Computed values

[DFT-LDA] rhombohedral yttrium orthoaluminate (R-3c): theoretical band gap = 5.0 eV
[DFT-LDA] tetragonal TlInTe2 (I4/mcm): theoretical band gap = 0.0 eV [experiment: band gap 0.86 eV (indirect)]
[r2SCAN meta-GGA] monoclinic Ta2MoVC4 (C2/m), under biaxial strain of +1% in the (001) plane: theoretical band gap = 0.0 eV
[vdW-DF2] SnSSe, 2D sheet, -1.5% in-plane uniaxial strain perpendicular to the shortest lattice vector: theoretical band gap = 0.6 eV